Computed values

Nb3SiO6F6 [Im-3m] was studied in r2SCAN, where its rms Fermi velocity equals 4.06 10⁵ m/s, its plasma frequency ωp along a equals 2.69 eV, its plasma frequency for light polarized along b equals 2.69 eV and its plasma energy along the c direction equals 2.69 eV.

Within r2SCAN, Ta2Te3 [C2/m, #12] is found to have an rms Fermi velocity of 2.61 10⁵ m/s, a plasma frequency ωp along a of 1.63 eV, a plasma frequency for light polarized along b of 2.06 eV, a plasma energy along the c direction of 1.68 eV and a plasma energy ratio ħω_p(highest)/ħω_p(middle) from the r2SCAN meta-GGA of 1.2.

rocksalt tantalum carbide was studied in r2SCAN, where its rms Fermi velocity equals 10.10 10⁵ m/s, its plasma frequency ωp along a equals 8.48 eV, its plasma frequency for light polarized along b equals 8.48 eV and its plasma energy along the c direction equals 8.48 eV.

Within r2SCAN, MgAu4Zn3 [P4/mmm] is found to have an rms Fermi velocity of 14.09 10⁵ m/s.

NiGa [P6/mmm, #191] was studied in r2SCAN, where its rms Fermi velocity equals 6.82 10⁵ m/s, its plasma frequency ωp along a equals 3.10 eV, its plasma frequency for light polarized along b equals 3.10 eV and its plasma energy along the c direction equals 8.67 eV.

Within r2SCAN, TiTaC2 [P63/mmc, #194] is found to have an rms Fermi velocity of 3.86 10⁵ m/s, a plasma frequency ωp along a of 3.50 eV, a plasma frequency for light polarized along b of 3.50 eV and a plasma energy along the c direction of 5.08 eV.

Within r2SCAN, HfZr [P-6m2, #187] is found to have an rms Fermi velocity of 4.57 10⁵ m/s, a plasma frequency ωp along a of 4.00 eV, a plasma frequency for light polarized along b of 4.00 eV and a plasma energy along the c direction of 3.80 eV.

Within r2SCAN, ScHfC2 [R-3m, #166] is found to have an rms Fermi velocity of 6.43 10⁵ m/s, a plasma frequency ωp along a of 6.34 eV, a plasma frequency for light polarized along b of 6.34 eV and a plasma energy along the c direction of 6.03 eV.

KGa2F6 [F-43m] was studied in r2SCAN, where its rms Fermi velocity equals 5.33 10⁵ m/s, its plasma frequency ωp along a equals 2.88 eV, its plasma frequency for light polarized along b equals 2.88 eV and its plasma energy along the c direction equals 2.88 eV.

Within r2SCAN, Pd2CuBe3 [P4/mmm, #123] is found to have an rms Fermi velocity of 9.45 10⁵ m/s.

Within r2SCAN, Ag3Au3In [Ama2, #40] is found to have an rms Fermi velocity of 10.96 10⁵ m/s.

Within r2SCAN, osmium digermanide [C2/m, #12] is found to have an rms Fermi velocity of 2.00 10⁵ m/s, a plasma frequency ωp along a of 0.74 eV, a plasma frequency for light polarized along b of 0.64 eV and a plasma energy along the c direction of 1.06 eV.

HfN [P63/mmc] was studied in r2SCAN, where its rms Fermi velocity equals 5.38 10⁵ m/s, its plasma frequency ωp along a equals 2.09 eV, its plasma frequency for light polarized along b equals 2.09 eV and its plasma energy along the c direction equals 3.28 eV.

Al2GeAs [P-4m2, #115] was studied in r2SCAN, where its rms Fermi velocity equals 8.61 10⁵ m/s, its plasma frequency ωp along a equals 5.09 eV, its plasma frequency for light polarized along b equals 5.09 eV and its plasma energy along the c direction equals 1.50 eV.

Li12Al3Si4 [I-43d] was studied in r2SCAN, where its rms Fermi velocity equals 3.83 10⁵ m/s, its plasma frequency ωp along a equals 2.74 eV, its plasma frequency for light polarized along b equals 2.74 eV and its plasma energy along the c direction equals 2.74 eV.

Within r2SCAN, pentaniobium trisilicide [I4/mcm, #140] is found to have an rms Fermi velocity of 4.78 10⁵ m/s, a plasma frequency ωp along a of 3.63 eV, a plasma frequency for light polarized along b of 3.63 eV and a plasma energy along the c direction of 3.74 eV.

copper(I) telluride [P63/mmc, #194] was studied in r2SCAN, where its rms Fermi velocity equals 5.12 10⁵ m/s, its plasma frequency ωp along a equals 4.13 eV, its plasma frequency for light polarized along b equals 4.13 eV and its plasma energy along the c direction equals 5.20 eV.

Within r2SCAN, Y2TiN3 [P63/mmc] is found to have an rms Fermi velocity of 4.96 10⁵ m/s, a plasma frequency ωp along a of 4.27 eV, a plasma frequency for light polarized along b of 4.27 eV and a plasma energy along the c direction of 1.03 eV.

CsNa4Ba [F-43m] was studied in r2SCAN, where its rms Fermi velocity equals 3.29 10⁵ m/s, its plasma frequency ωp along a equals 1.70 eV, its plasma frequency for light polarized along b equals 1.70 eV and its plasma energy along the c direction equals 1.70 eV.

Within r2SCAN, LiZn5N4 [P-42m, #111] is found to have an rms Fermi velocity of 3.43 10⁵ m/s, a plasma frequency ωp along a of 3.10 eV, a plasma frequency for light polarized along b of 3.10 eV and a plasma energy along the c direction of 2.98 eV.

Within r2SCAN, Y3N2Cl [P63/mmc, #194] is found to have an rms Fermi velocity of 4.47 10⁵ m/s, a plasma frequency ωp along a of 3.44 eV, a plasma frequency for light polarized along b of 3.44 eV and a plasma energy along the c direction of 1.35 eV.

Within r2SCAN, CuAuTe [Pnma, #62] is found to have an rms Fermi velocity of 5.05 10⁵ m/s, a plasma frequency ωp along a of 1.62 eV, a plasma frequency for light polarized along b of 2.38 eV and a plasma energy along the c direction of 2.04 eV.

AuHg2 [I4/mcm] was studied in r2SCAN, where its rms Fermi velocity equals 11.23 10⁵ m/s, its plasma frequency ωp along a equals 6.55 eV, its plasma frequency for light polarized along b equals 6.55 eV and its plasma energy along the c direction equals 5.36 eV.

Within r2SCAN, SrNi4P12 [Im-3] is found to have an rms Fermi velocity of 3.04 10⁵ m/s.